* GeSi3 in P2/m, #10, +0.5% uniaxial strain along [100]: PBE (remark: doubtful: the gap is so narrow that the bands may be inverted) effective mass of electrons 0.27 m0
* MnVAsSb in P3m1, at 2 GPa: PBE electronic density of states near the Fermi level (within about 0.2 eV) 0.749 states/eV per atom, Fermi-surface average of v_F 2.178 10⁵ m/s, electron spin polarization in an energy window around E_F -14.64 %, maximum spin magnetic moment on a single atom 2.689 μ_B